According to DFT (PBEsol), Cd2Mg2STeSe2 (space group Amm2) (remark: doubtful) has a relative permittivity εr (electronic contribution, averaged over directions) of 6.140 and a long-wavelength refractive index n∞ averaged over polarisation directions of 2.478. According to WC, In2Ga2PAs3 (space group P3m1) has a theoretical bandgap of 0.00 eV. At the DFT (PBEsol) level, titanium gallium germanide (Ti4GaGe) (space group P4/mmm) (in the unit cell of V4GaGe) shows a N(E) within ~0.2 eV of EF of 0.745 states/eV per atom, an orientationally averaged unscreened plasma frequency of 3.232 eV, an in-plane Drude plasma frequency of 3.087 eV, an ωp ∥ c of 3.503 eV, a ρ0λ averaged over transport directions of 14.51 10⁻¹⁶ Ω m² and a basal-plane ρλ of 15.93 10⁻¹⁶ Ω m². According to vdW-DF-C09, Ga4NAs3 (space group Cm) has a N(E) within ~0.4 eV of EF of 0.079 states/eV per atom. At the optB88-vdW level, lanthanum rhodium bismuth oxide (LaRhBiO6) (space group P312) shows a magnetic moment of 0.11 μ_B/atom. According to BEEF-vdW, VAu intermetallic (space group P21/m) has a theoretical bandgap of 0.00 eV. At the revPBE0+SOC level, beryllium copper gallium telluride (BeCuGaTe3) (space group Cm) (remark: without LO-TO splitting) shows a maximum zone-center phonon frequency (no LO-TO splitting) of 464 cm-1. According to r2SCAN+SOC, IrAuSn4 (space group P4/mmm) has an average volume per atom of 23.1 A^3/atom.